Simulation summary

Crystal	Symmetry	Case	Theory	Remark	Result	experiment
CsRbCaCl<sub>4</sub>	-	slab model of the (100) surface, approx. thickness 8 Å, Cd instead of the outermost Ca	DFT-HSE06	-	calculated direct band gap 4.775 eV	-
Ca3AgIn2	P4/mmm	(110) surface, 10.5 Å film	r2SCAN+SOC	doubtful: it includes the strain energy of another functional's geometry	surface energy per unit area 0.63 J m-2	-
Ge<sub>4</sub>SSe<sub>3</sub>	P2<sub>1</sub>/m	two-dimensional crystal, 3 monolayers	rVV10	-	⟨d<sub>NN</sub>⟩ 2.558 Å; distance between the outermost atomic planes 13.86 Å; avg. interlayer spacing 5.574 Å	-
MgCd<sub>2</sub>HgSeTe<sub>3</sub>	P1	-	PET-MAD-S 1.6+D3(BJ) (machine-learned potential)	-	Voigt–Reuss–Hill shear modulus 12.25 GPa; polycrystalline Young's modulus (Hill) 33.42 GPa; highest Γ-point phonon frequency of the simulation cell 281.4 cm-1; ΔE<sub>mix</sub> vs. Cm MgCd<sub>3</sub>SeTe<sub>3</sub> and Cm MgHg<sub>3</sub>SeTe<sub>3</sub> -1.891 meV/atom; ν<sub>VRH</sub> 0.364; polycrystalline P-wave velocity 3.147 km/s	-
NaAlF4	Cmcm	(110) surface, 3.5 Å film	vdW-DF-cx	-	valence band maximum below the vacuum level 8.13 eV	-
NbZn2Al	P4/mmm	neutral Al-on-Zn antisite, 32-atom cell, from the pure elements	DFT-PBEsol	-	E<sub>f</sub> -0.16 eV	-
InGeS<sub>3</sub>	-	neutral germanium-on-sulfur antisite (site 3 of 3) in a sheet, 30-site supercell	r2SCAN+D3(BJ)-ATM	doubtful	electron affinity 4.63 eV	-
Mo<sub>3</sub>Si<sub>4</sub>C<sub>7</sub>	R3m	antimony replacing silicon (site 2 of 4), x_Sb = 8.33%	r2SCAN-L	-	DOS near E<sub>F</sub> (about ±0.4 eV) 0.362 states/eV per atom	-
Ru11Rh3	P3m1	-	MACE-MPA-0 (machine-learned potential)	-	formation enthalpy 0.01 eV atom⁻¹	-
ZrSn<sub>4</sub>S<sub>10</sub>	C2/m	two-dimensional crystal, 1-layer slab	EV93	-	conduction-band effective mass 1.01 mₑ	-
BaO	P6<sub>3</sub>/mmc	-	DFT-HSE06	-	unit-cell parameter a 4.522 Å; unit-cell edge length c 5.572 Å; density ρ 5.160 g/cm^3; ⟨d<sub>NN</sub>⟩ 2.611 Å; minimum atomic pair distance r<sub>min</sub> 2.611 Å	BaO (rock salt, Fm-3m): density 5.992 g/cm³ (298 K, X-ray density)
YZrBi	I4/mmm	(100) facet, slab thickness = 8.5 Å	SevenNet-0 (machine-learned potential)	-	surface energy per unit area 0.85 J m-2	-
Ti<sub>4</sub>Si<sub>2</sub>CN	P-3m1	gallium replacing silicon, substituted fraction x = 1/8	r2SCAN+D3(BJ)	-	substitutional energy 0.01 eV	-
alpha-PbO	P4/nmm	-	HSEsol	-	calculated largest gap near E<sub>F</sub> 1.828 eV; calculated HOMO-LUMO energy gap ΔE<sub>HL</sub> 1.828 eV	band gap 1.96 eV (α, direct)
Nb3Ni5Sb5	P1	Mn substituting for Nb (site 1 of 2), 1 in 6	PET-OMat-S (machine-learned potential)	-	substitutional energy 0.86 eV	-
Cd<sub>2</sub>Zn<sub>3</sub>Se<sub>5</sub>	Cm	lithium replacing zinc (site 1 of 2), substituted fraction x = 1/9	DFT-HSE06	-	calculated largest gap near E<sub>F</sub> 1.986 eV; calculated HOMO-LUMO energy gap ΔE<sub>HL</sub> 0.000 eV	-
HfPdCu	I4mm	-	DFT-r2SCAN	-	formation enthalpy -0.55 eV atom⁻¹	-
La<sub>8</sub>AgSn<sub>2</sub>	C2/m	(100) facet, slab thickness = 9.4 Å	DFT-HSE06	-	DOS near E<sub>F</sub> (about ±0.2 eV) 0.584 states/eV per atom	-
Ga<sub>2</sub>PSb	-	slab model of the (010) surface, approximately 7 Å in thickness, {11-20}-oriented in the parent hexagonal frame, boron in place of the outermost gallium	DFT-PBEsol	-	⟨d<sub>NN</sub>⟩ 2.130 Å; distance between the outermost atomic planes 5.148 Å; minimum distance d<sub>min</sub> from a substitution site to any atom in the rest of the slab 1.937 Å	-
Ti<sub>3</sub>Pd<sub>4</sub>	R-3	neutral titanium-on-palladium antisite (14-fold site), 28-atom supercell, Pd-rich conditions	DFT-PBEsol	-	E<sub>f</sub> 2.20 eV	-
BeGeSb<sub>2</sub>	I-42d	(110) facet, slab thickness = 8.2 Å	HISS	-	calculated VBM–CBM gap 0.62 eV	-
In<sub>3</sub>Al<sub>2</sub>PSb<sub>4</sub>	R3m	(11-20) facet, slab thickness = 8.8 Å	HSE12s	-	valence band maximum below the vacuum level 5.24 eV	-
Y<sub>2</sub>Sc<sub>3</sub>AlN<sub>6</sub>	C2	cadmium replacing scandium (site 2 of 3), substituted fraction x = 1/9	MACE-MPA-0 (machine-learned potential)	-	substitutional energy 4.67 eV	-
Ta2Nb4CN5	P-6m2	O substituting for N (site 1 of 3), 1 in 20	DFT-HSE06	-	DOS near E<sub>F</sub> (about ±0.4 eV) 0.176 states/eV per atom	-